1. LiGe2N3 (Cmc21), neutral Li interstitial, 36-atom cell, from the pure elements: PBEsol formation energy 1.92 eV
2. GeBi2Te4, neutral antisite Te on the Bi sublattice in a sheet, with +1% equibiaxial in-plane strain applied to a 28-atom cell: PW91 work function 4.40 eV
3. GeSi2N4(010) surface (P2_1/m), film thickness 4.4 Å: revPBE+D3 ionization potential 5.71 eV
4. Ta2N (P-31m), neutral N vacancy (site 2 of 2), 27-atom simulation cell: PBE density of states within about 0.4 eV of the Fermi level 0.442 states/eV per atom
5. Cs2SiSe3 (C2/m), Al incorporated on the Si sublattice, 16.7% Al doping: PBEsol lattice constant a 14.15 Å, lattice constant b 7.306 Å, lattice constant c 10.27 Å, mean distance from the doped site to its 4 nearest neighbours 2.400 Å, change in volume per atom 0.455 %
6. ordered In0.4Ga0.4Al0.2As(11-20) surface (R3m), film thickness 6.2 Å: PBEsol calculated band gap 0.31 eV
7. SnGe2S3(11-20) surface (P3m1), film thickness 7.7 Å: HSE06 ionization potential 5.07 eV
8. ordered Sn0.2Si0.8C (R3m), N incorporated on the C sublattice (site 3 of 5), 6.67% N doping: PBE (remark: doubtful) net spin moment of the cell 0.250 μB, largest spin moment on one atom 0.016 μB